DFT results

According to HSE06 on r2SCAN+rVV10 geometries, Pca2₁ HfO2 with 12.5% Bi on cation sites, compensated by vacancies on 3.12% of O sites (zero stress, single Hf28Bi4O62 SQS, lowest-energy unconstrained switching path found, 32 f.u. reversed) has a theoretical band-gap energy (at the transition state) of 3.8 eV.

At the r2SCAN level, Ti_i at the 90° Shockley partial in elemental silicon (Si) (Fd-3m, #227) (Burgers vector 1/6⟨112⟩, line along ⟨110⟩, glide plane (111), core structure: glide set, with the double-period reconstruction, one defect per 15.4 Å of line) shows a Ti nearest-neighbour distance at the dislocation core (q = +1) of 2.52 Å, a Loewdin partial charge of the titanium atom at the dislocation core, for overall defect charge +1 of 0.62 e, a local magnetic moment of Ti at the dislocation core, charge state +1 (Hirshfeld partitioning) of 1.58 μB, a distance of the lowest-energy site from the dislocation core centre, charge state +1 of 1.7 Å and a ΔV/V (Voronoi) of its most favorable site in the clean core (q = +1) of 3.1 %.